## MgZnGa4O8 (R3m)
PET-MAD-S 1.6 (machine-learned potential) results
elastic constant C44: 74.89 GPa
Poisson's ratio (Hill average): 0.297
longitudinal speed of sound in a polycrystal: 7.238 km/s
transverse speed of sound in a polycrystal: 3.888 km/s
elastic Debye temperature: 595.2 K

## Cd6ZnTe7 (cadmium zinc telluride) (#160)
Stillinger-Weber (force field) results
elastic constant C44: 17.44 GPa
Poisson's ratio (Hill average): 0.305
longitudinal speed of sound in a polycrystal: 3.482 km/s
transverse speed of sound in a polycrystal: 1.844 km/s
elastic Debye temperature: 191.2 K

## Mg2AgAlTe4 (magnesium silver aluminum telluride) (#121)
PET-OMAD-S (machine-learned potential) results
elastic constant C44: 18.80 GPa
Poisson's ratio (Hill average): 0.337
longitudinal speed of sound in a polycrystal: 3.608 km/s
transverse speed of sound in a polycrystal: 1.787 km/s
elastic Debye temperature: 188.8 K

## KNaLi2Se2 (P4mm)
PET-MAD-S 1.6 (machine-learned potential) results
elastic constant C44: 11.76 GPa
Poisson's ratio (Hill average): 0.283
longitudinal speed of sound in a polycrystal: 3.871 km/s
transverse speed of sound in a polycrystal: 2.130 km/s
elastic Debye temperature: 250.2 K

## Sr2SH2 (#164)
PET-OMAD-S (machine-learned potential) results
elastic constant C44: 28.56 GPa
Poisson's ratio (Hill average): 0.231
longitudinal speed of sound in a polycrystal: 4.726 km/s
transverse speed of sound in a polycrystal: 2.794 km/s
elastic Debye temperature: 337.4 K

## Mg3In2O6 (magnesium indium oxide) (#160)
SevenNet-l3i5 (machine-learned potential) results
elastic constant C44: 48.21 GPa
Poisson's ratio (Hill average): 0.325
longitudinal speed of sound in a polycrystal: 6.217 km/s
transverse speed of sound in a polycrystal: 3.167 km/s
elastic Debye temperature: 447.2 K

## Al4GeSb2Te (I-42m)
MACE-MPA-0 (machine-learned potential) results
elastic constant C44: 30.67 GPa
highest zone-centre vibration of the computed cell: 311.3 cm⁻¹
Poisson's ratio (Hill average): 0.302
longitudinal speed of sound in a polycrystal: 4.584 km/s
transverse speed of sound in a polycrystal: 2.440 km/s
elastic Debye temperature: 265.5 K

## PbHg3S4 (lead mercury sulfide) (#121)
MACE-MPA-0 (machine-learned potential) results
elastic constant C44: 0.83 GPa
Poisson's ratio (Hill average): 0.466
longitudinal speed of sound in a polycrystal: 2.519 km/s
transverse speed of sound in a polycrystal: 0.637 km/s
elastic Debye temperature: 70.32 K

## Pt-Au-Cu compound Pt2AuCu (#123)
PET-OMat-S (machine-learned potential) results
elastic constant C44: 47.18 GPa
Poisson's ratio (Hill average): 0.400
longitudinal speed of sound in a polycrystal: 3.586 km/s
transverse speed of sound in a polycrystal: 1.464 km/s
elastic Debye temperature: 198.5 K

## Mo-Pt-Ni compound MoPt2Ni (#123)
MACE-MPA-0 (machine-learned potential) results
elastic constant C44: 106.7 GPa
Poisson's ratio (Hill average): 0.328
longitudinal speed of sound in a polycrystal: 4.935 km/s
transverse speed of sound in a polycrystal: 2.498 km/s
elastic Debye temperature: 341.4 K

## Ba-Rh-Cu compound BaRh2Cu (#166)
PET-OMAD-S (machine-learned potential) results
elastic constant C44: 8.62 GPa
Poisson's ratio (Hill average): 0.313

## Ca-Co-Au compound Ca2Co3Au (#166)
PET-OMat-S (machine-learned potential) results
elastic constant C44: 38.89 GPa
Poisson's ratio (Hill average): 0.299
longitudinal speed of sound in a polycrystal: 4.276 km/s
transverse speed of sound in a polycrystal: 2.288 km/s
elastic Debye temperature: 295.7 K

## Nb4V2CN5 (P3m1)
PET-OMAD-S (machine-learned potential) results
elastic constant C44: 147.7 GPa
Poisson's ratio (Hill average): 0.269
longitudinal speed of sound in a polycrystal: 8.204 km/s
transverse speed of sound in a polycrystal: 4.612 km/s
elastic Debye temperature: 712.6 K

## half-Heusler HfRhBi
LDA results
elastic constant C44: 56.51 GPa
Poisson's ratio (Hill average): 0.331
longitudinal speed of sound in a polycrystal: 4.165 km/s
transverse speed of sound in a polycrystal: 2.095 km/s
elastic Debye temperature: 254.9 K

## Hg2Zn2SSe3 (R3m)
MACE-MPA-0 (machine-learned potential) results
elastic constant C44: 13.45 GPa
Poisson's ratio (Hill average): 0.345
longitudinal speed of sound in a polycrystal: 3.314 km/s
transverse speed of sound in a polycrystal: 1.611 km/s
elastic Debye temperature: 181.4 K

## CaAl2Ge2O8 (#147)
rigid-ion Morse (force field) results
elastic constant C44: 35.91 GPa
highest zone-centre vibration of the computed cell: 974.6 cm⁻¹
Poisson's ratio (Hill average): 0.316
longitudinal speed of sound in a polycrystal: 6.747 km/s
transverse speed of sound in a polycrystal: 3.499 km/s
elastic Debye temperature: 491.4 K